Crystal	Symmetry	Theory	Remark	Result
AlCGa₃O₄	Cc	DFT (PBEsol)	-	bulk modulus 118 GPa
CdPb₆S₇	I4/mmm	DFT (r2SCAN)	-	E_f -0.69 eV/atom
CaRhZn₅	P4/mmm	hybrid DFT (HSE06)	without LO-TO splitting	highest Γ-point phonon frequency 232 cm^-1
HgS₂Te₄Zn₅	P3m1	hybrid DFT (HSE06)	-	crystallographic density Dx 5.674 g/cc; mean nearest-neighbour distance 2.535 Å; lattice parameter a 4.227 Å; c lattice constant 20.84 Å; mean distance d_avg of the 4 nearest atoms from the Zn site 2.568 Å